Simulation summary

With r²SCAN+rVV10, we obtain for the band of the antisymmetric Hf-N stretch of N bonded to two C and Hf (mixed with the rock of CH3 bonded to N; symmetric N-C stretch of CH3 bonded to N; one mode per cell) at the reacting site after the step Ge-O-H* + Hf(NMe2)4 → Ge-O-Hf(NMe2)3* + HNMe2 (earlier: GeCl4 binds at O-H and loses Cl as HCl, then H2O replaces the grafted group's Cl with OH, releasing HCl (three times)) on (101)-oriented alpha-cristobalite SiO2 with 4.9 Q3 Si-OH surface sites per nm² (simulation cell of 1.6 nm²) (remark: not checked against measurements; the product may have lower forms) an infrared band strength per cell for out-of-plane polarisation of 1.4 km/mol.

Calculations on the band of the O-H stretch of hydrogen-bonded OH bonded to two Hf (the higher in wavenumber of 2 such; one mode per cell) at the reacting site after the step O-H* + SiCl4 → O-SiCl3* + HCl on hydroxylated monoclinic HfO2(-111), with 2.3 terminal OH and 2.3 bridging OH per nm² (1.3 nm² cell) with GGA-PBEsol (remark: not checked against measurements; the product may have lower forms; rough, from few k-points) yield an IR intensity per cell summed over both in-plane directions of 1600 km/mol.